DFT results

| crystal | space group | theory | atomic volume [Å³ per atom] |
|---|---|---|---|
| cadmium gallium selenide (Cd₅Ga₂Se₈) | No. 119 | r2SCAN+rVV10 | 26.9 |